Computed values

LiMgSeCl in R3m, No. 160 was studied in TASK (remark: doubtful), where its m_h* (harmonic average over directions) equals 0.797 m_0. Within GGA-PBEsol, MgZn2S2Te in P3m1, No. 156 is found to have an enthalpy of formation of -0.82 eV/atom. Within GGA-PBEsol, MgZn5Te6 in P3m1, No. 156 (remark: doubtful) is found to have a static dielectric constant ε_0 of 10.9. Within PET-OMat-S (machine-learned potential), InBi in F-43m is found to have an enthalpy of formation of 0.03 eV/atom. CoFBr in P2_1/m, No. 11 was studied in rVV10, where its enthalpy of formation equals -1.17 eV/atom. Hf2Se4IBr3 in P1, No. 1 was studied in r2SCAN+D3(BJ), where its electron effective mass m* equals 0.62 m_0. CsAgH3 in I4/mmm was studied in HSE06, where its computed minimum vertical band gap equals 2.985 eV, its m_h* (harmonic average over directions) equals 0.671 m_0, its G_VRH equals 6.97 GPa, its E_Hill equals 17.12 GPa, its elastic stiffness c11 equals 20.32 GPa and its elastic stiffness c12 equals 3.38 GPa. Within GFN1-xTB (tight binding), wurtzite AlAs in P6_3mc, No. 186 is found to have an E − E_ZB of 0.26 meV/atom. Ti3Zn2Si in P4/mmm, No. 123 was studied in PET-OMat-S (machine-learned potential), where its bulk elastic modulus equals 114 GPa. Within HSE06, TaCo2B4 in Immm, No. 71 is found to have an enthalpy of formation of -0.40 eV/atom. Within HSE06, MgZnIn2F6 in Fm-3m, No. 225 (remark: without LO-TO splitting) is found to have a highest-frequency Γ mode without LO–TO splitting of 455 cm-1. Rb3PSe4 in I-43m, No. 217 was studied in GW (G₀W₀@PBE), where its computed minimum vertical band gap equals 3.754 eV. V2MoRe in F-43m, No. 216 (keeping the V2MoCr lattice) was studied in HSE03, where its computed band-gap energy equals 0.00 eV. Within GGA-PBEsol, Ba2CaSiO5 in P-42m, No. 111 (remark: doubtful) is found to have a m_h* (harmonic average over directions) of 0.945 m_0. Within r²SCAN, HfRhP in P-62m is found to have a density of states within about 0.2 eV of the Fermi energy of 0.374 states/eV per atom. TiZn2 in P-62m was studied in SevenNet-0 (machine-learned potential), where its elastic stiffness c44 equals 37.03 GPa, its ν_H equals 0.364, its longitudinal sound speed in the polycrystalline material equals 4.728 km s⁻¹, its polycrystalline shear wave velocity equals 2.188 km s⁻¹ and its Debye temperature from elastic constants equals 297.7 K. Within r²SCAN, CuSnBiTe in R3m, No. 160 is found to have a lowest optical phonon frequency at Γ (imaginary shown as negative) of 29.91 cm-1. Zn2STe in P3m1, No. 156 was studied in PBEsol0+SOC, where its mean atomic volume equals 23.4 Å³ per atom. BiSb3O6 in Pc, No. 7 was studied in r2SCAN+D3(BJ), where its electron effective mass m* equals 0.55 m_0. Within GGA-PBEsol, Sc4Zr in I4/m, No. 87 is found to have a bulk elastic modulus of 62 GPa. Within r2SCAN0, half-Heusler ZrIrAs is found to have a computed band-gap energy of 2.05 eV. TaMo8 in I4/mmm, No. 139 (under +2.25% shear between [001] and [100]) was studied in r2SCAN+D3(BJ)-ATM, where its density of states within about 0.2 eV of the Fermi energy equals 0.481 states/eV per atom, its energy difference ΔE with respect to the unstrained lattice equals 2.552 meV/atom and its shear stress τ equals 2.345 GPa. Within GGA-PBEsol, AgAl4 in R-3m, No. 166 is found to have a lowest optical phonon frequency at Γ (imaginary shown as negative) of 73.79 cm-1. Within r²SCAN, Mg3Au3Ge in R-3m, No. 166 is found to have an enthalpy of formation of -0.32 eV/atom.